DFT (PBEsol) run on V3Ni in Pm-3n, Cd substituting for Ni, 1 in 8 finished: N(E) within ~0.4 eV of E_F = 1.340 states/eV per atom
DFT (LDA) run on MgScAu2, slab model of the (110) surface, film thickness ~9 Å finished: electron work function = 4.0 eV
DFT (r2SCAN) run on Sr2Pd4ZnP3 in P-4m2, #115, cadmium incorporated on the palladium sublattice (Cd_Pd) (site 1 of 3), 1-in-16 replacement finished: a = 4.287 Å, c lattice constant = 10.04 Å, average of the 4 shortest interatomic distances from the doping site = 2.641 Å, volumetric strain based on volume per atom = 1.123 %
SevenNet-0+D3(BJ) (machine-learned potential) run on Te2O3ClF in P1, #1 finished: volume = 17 Å³ per atom